First-principles data

crystal	space group	system	method	remark	result
Hf2Ta2SSe7	P3m1	Ta-site Nb (NbTa) (next to 3 S and 3 Se), 1 out of 6	LDA	-	density of states N(E) averaged over approximately E_F ± 0.4 eV 0.386 states/eV per atom
Fe8Al7Pt	I4/mmm	close pair	PBEsol	-	density of states N(E) averaged over approximately E_F ± 0.4 eV 0.951 states/eV per atom; spin polarisation in the vicinity of the Fermi level -52.34 %; total spin moment per cell 22.77 μ_B; highest spin magnetic moment among all atomic sites 2.004 μ_B
α-Co2Si	-	-	PBEsol+DMFT	-	maximum PM-phase persistent d-shell moment 0.261 μ_B; max. instantaneous d moment 1.397 μ_B; quasiparticle mass enhancement 1/Z 1.528
La4PtPd3	Pmm2	-	HSE06	-	density of states N(E) averaged over approximately E_F ± 0.4 eV 0.617 states/eV per atom
VPt2Pd6 (100) surface	Fmmm	7.7-Å-thick slab	r2SCAN	-	density of states N(E) averaged over approximately E_F ± 0.2 eV 1.037 states/eV per atom
Sn4GeS4Se	Cm	neutral missing S atom (VS) (site 2 of 4), 30 atoms per supercell, pure elements as reference	PET-OMAD-S (machine-learned potential)	-	defect formation energy 1.65 eV
PuOBr (100) surface	P4/nmm	8.1-Å-thick slab	PBEsol	-	E_surf 0.71 J m⁻²
BaAgSbSe3	P21/m	(110) surface, 11.3 Å film	HISS+SOC	doubtful: it includes the strain energy of another functional's geometry	E_surf 0.33 J m⁻²
ScCo2Mg	Cmcm	-	optB88-vdW	-	density of states N(E) averaged over approximately E_F ± 0.4 eV 0.943 states/eV per atom
Ru3Co3Ni2Al4 (100) surface	P2/m	12.1-Å-thick slab	HSE06	doubtful	vacuum work function 4.78 eV
K4Au4SeS7	Imm2	-	PBEsol+D3	doubtful: it includes the strain energy of another functional's geometry	heat of formation -0.59 eV per atom
Hf3Pt2PdZnIn2 (010) surface	Amm2	6.4-Å-thick slab	vdW-DF-cx	doubtful: it includes the strain energy of another functional's geometry	E_surf 2.03 J m⁻²